Calculated properties

[GGA-PBEsol] ordered Ga0.8Al0.2P0.6As0.4 in R3m: theoretical band gap = 1.21 eV
[GGA-PBEsol] Hg4Zn2Se3S3 in Cm: volume = 25.0 Å³ per atom
[optB86b-vdW] (010) InAl2As3 surface in Cc, t_film = 18.5 Å (remark: doubtful: it includes the strain energy of another functional's geometry): surface energy = 0.79 J/m²
[HSE06 hybrid DFT] Y8Ge3PS4 in R-3m, neutral Ge interstitial, 32-atom cell: density of states within about 0.4 eV of the Fermi level = 0.191 states/eV per atom
[HSE06 hybrid DFT] Pb4SnSe2Te3 in Cm, (010) surface, 6.7 Å film: mean distance to the nearest neighbour = 2.842 Å, distance between the film's outermost nuclei = 4.571 Å, shortest distance between two atoms = 2.519 Å
[r2SCAN meta-GGA] Ge15C in P1, neutral Ge vacancy (site 11 of 15), 32-atom cell: density of states within about 0.4 eV of the Fermi level = 0.167 states/eV per atom
[r2SCAN meta-GGA] CsTlTe in P3m1, Zn_Tl, substituted fraction x = 1/9 (remark: doubtful): substitution energy = 0.87 eV
[PET-MAD-S 1.6 (machine-learned potential)] CsKNH5 in Cm: bulk modulus = 10 GPa
[r2SCAN meta-GGA] cubic BaMoO3, Si_Mo, substituted fraction x = 1/8: lattice constant a = 4.009 Å, mean distance from the doped site to its 6 nearest neighbours = 1.861 Å, change in volume per atom = -2.101 %
[HSE06 hybrid DFT] ordered NiCoSi0.75Ge0.25 in Pm: density of states within about 0.4 eV of the Fermi level = 0.445 states/eV per atom
[r2SCAN meta-GGA] (010) WAs2 surface in C2/m, t_film = 9.9 Å: density of states within about 0.2 eV of the Fermi level = 0.401 states/eV per atom
[HSE06 hybrid DFT] CaPd2Sn, slab model of the (100) surface, ≈8-Å-thick layer with the outermost Sn substituted by Pb, indices in the ordered crystal's lattice basis: density of states within about 0.2 eV of the Fermi level = 0.457 states/eV per atom